{"compound": "scrutinyite (PbO2)", "system": "sulfur dopant on an oxygen site, 1 out of 16", "method": "LDA", "computed HOMO-LUMO energy gap ΔEHL [eV]": 0.000}
{"compound": "CaAg2GeSi", "space_group": "I4mm", "method": "HSE06", "density of states N(E) averaged over approximately EF ± 0.4 eV [states/eV per atom]": 0.264}
{"compound": "Zr6C3O2 (110)", "space_group": "C2/m", "system": "d_slab = 4.7 Å", "method": "PBEsol", "E_surf [J/m2]": 2.58}
{"compound": "Nb5Mn4Ru intermetallic", "space_group": "P4/mmm", "method": "r2SCAN", "unit-cell edge length a [Å]": 3.070, "c-axis lattice parameter [Å]": 15.41}
{"compound": "V9Cu", "space_group": "Cmmm", "system": "(010) surface, 5.9 Å film", "method": "PBEsol", "density of states N(E) averaged over approximately EF ± 0.2 eV [states/eV per atom]": 1.352}
{"compound": "barium gallium germanide (Ba4Ga3Ge)", "space_group": "Pmm2", "system": "neutral barium vacancy defect (next to 8 Ba, 3 Ga and 4 Ge), pure-element reservoirs, 32-atom supercell", "method": "r2SCAN", "ΔEf [eV]": 2.06}
{"compound": "CrNi7 intermetallic", "space_group": "P4/mmm", "system": "neutral chromium vacancy defect, 32 atoms per supercell", "method": "r2SCAN", "density of states N(E) averaged over approximately EF ± 0.4 eV [states/eV per atom]": 1.238, "spin polarization near the Fermi level [%]": -33.49, "total spin moment ms of the cell [μ_B]": 25.27, "maximum atom-resolved spin moment [μ_B]": 2.559}
{"compound": "cesium praseodymium cadmium telluride (CsPrCdTe3)", "space_group": "Cmcm", "method": "MACE-MPA-0 (machine-learned potential)", "formation enthalpy [eV atom⁻¹]": -1.14}
{"compound": "LaNb2Al4 intermetallic", "space_group": "I4/mmm", "system": "(100) face, d_slab = 7.0 Å", "method": "HSE03", "workfunction [eV]": 4.30}
{"compound": "palladium aluminum silicide (PdAl4Si)", "space_group": "I4_1/amd", "system": "neutral silicon vacancy defect, 48 atoms per supercell", "method": "r2SCAN", "average displacement of first-nearest-neighbor atoms away from the defect site [Å]": -0.153, "maximum host-atom displacement [Å]": 0.157}
{"compound": "L12 TaRh3", "space_group": "Pm-3m", "system": "Fe substituting for Ta, 1 in 8", "method": "r2SCAN", "density of states N(E) averaged over approximately EF ± 0.4 eV [states/eV per atom]": 0.619, "spin polarization near the Fermi level [%]": 4.60, "total spin moment ms of the cell [μ_B]": 4.323, "maximum atom-resolved spin moment [μ_B]": 3.562}
{"compound": "tin selenide (Sn5Se6)", "space_group": "C2/m", "method": "PBEsol", "volume [Å³/atom]": 26.8}
{"compound": "strontium palladium gold silicide (SrPdAuSi2)", "space_group": "I-4m2", "system": "(100) face, d_slab = 6.5 Å", "method": "GAM", "remark": "doubtful: it includes the strain energy of another functional's geometry", "E_surf [J/m2]": 0.82}
{"compound": "rhombohedral UCaO4", "system": "neutral calcium vacancy defect, pure-element reservoirs, 24-atom supercell", "method": "r2SCAN", "ΔEf [eV]": 10.91}
{"compound": "Bi4SeTe5", "space_group": "C2/m", "system": "(010) surface, 6.5 Å film", "method": "HSE12", "ionization potential (IP) [eV]": 4.19}
{"compound": "Ra2CdBi2 intermetallic", "space_group": "Ibam", "system": "neutral cadmium self-interstitial, pure-element reservoirs, 30-atom supercell", "method": "vdW-DF-cx", "remark": "doubtful: it includes the strain energy of another functional's geometry", "ΔEf [eV]": 0.54}
{"compound": "Y2PTe", "space_group": "R3m", "method": "MACE-MPA-0 (machine-learned potential)", "Hill shear modulus [GPa]": 46.88, "VRH-averaged elastic modulus E [GPa]": 115.6, "C11 [GPa]": 130.7, "C12 [GPa]": 40.43, "C13 [GPa]": 43.68, "C33 [GPa]": 131.9}
{"compound": "AgCuGeSe3 (010)", "space_group": "Cc", "system": "d_slab = 12.1 Å", "method": "HSE06", "computed minimum direct band gap [eV]": 0.944}
{"compound": "SrMgIn3 intermetallic", "space_group": "I-4m2", "method": "vdW-DF-C09", "density of states N(E) averaged over approximately EF ± 0.4 eV [states/eV per atom]": 0.285}
{"compound": "NiTe2V2O10", "space_group": "P-1", "system": "neutral oxygen vacancy defect (next to 1 Ni and 2 Te), pure-element reservoirs, 30-atom supercell", "method": "HSE06", "remark": "doubtful: it includes the strain energy of another functional's geometry", "ΔEf [eV]": 2.85}
{"compound": "barium iridium germanide (BaIrGe)", "space_group": "P2_13", "system": "(001) face, d_slab = 10.1 Å", "method": "r2SCAN+D3(BJ)-ATM", "workfunction [eV]": 2.66}
{"compound": "CsRbHOCl", "space_group": "Cm", "method": "N12", "remark": "doubtful: it includes the strain energy of another functional's geometry", "formation enthalpy [eV atom⁻¹]": -1.50}
{"compound": "BaSr3Zn2 intermetallic", "space_group": "P4mm", "method": "r2SCAN+SOC", "density of states N(E) averaged over approximately EF ± 0.2 eV [states/eV per atom]": 0.825}
{"compound": "rock-salt TmAs", "space_group": "Fm-3m", "method": "PBEsol+SOC", "density of states N(E) averaged over approximately EF ± 0.2 eV [states/eV per atom]": 4.360, "maximum atom-resolved spin moment [μ_B]": 1.346, "maximum on-site orbital magnetic moment (absolute value) [μ_B]": 2.424}
{"compound": "titanite-type CaGe2O5", "space_group": "C2/c", "system": "arsenic dopant on a germanium site (6-fold site), 25% As-doped", "method": "MS1", "computed largest spacing between adjacent energy levels near the Fermi level [eV]": 1.891, "computed HOMO-LUMO energy gap ΔEHL [eV]": 0.000}
{"compound": "manganese iron silicide (Mn3Fe8Si5)", "space_group": "Pm-3m", "method": "LDA", "magnetic moment [μB/atom]": 0.56}
{"compound": "TiBr2", "space_group": "C2/m", "system": "sheet, 1 layer", "method": "r2SCAN+D3(BJ)", "conduction band minimum below the vacuum level [eV]": 4.23}
{"compound": "Sr3Pd7Al2 intermetallic", "space_group": "R-3m", "method": "r2SCAN", "density of states N(E) averaged over approximately EF ± 0.4 eV [states/eV per atom]": 0.369}
{"compound": "francium zinc iodide (FrZnI3)", "space_group": "Cmc2_1", "method": "PBEsol", "remark": "doubtful: it relaxed to a cell whose proportions differ from the given one's by over 8%", "volume [Å³/atom]": 42.5}
{"compound": "scandium indium nitride (Sc2In3N5)", "space_group": "R3m", "system": "(11-20) face, d_slab = 7.0 Å", "method": "r2SCAN", "conduction band minimum below the vacuum level [eV]": 3.41}
{"compound": "K2HfPoO6", "space_group": "Fm-3m", "system": "neutral Hf-on-K antisite, 30-atom cell, from the pure elements", "method": "optB88-vdW", "remark": "doubtful: it includes the strain energy of another functional's geometry", "ΔEf [eV]": -4.16}
{"compound": "Rh5Al intermetallic", "system": "(101) thin film, roughly 11 Å in thickness, a {331} face of the cubic parent, outermost rhodium substituted with copper", "method": "r2SCAN", "workfunction [eV]": 4.57}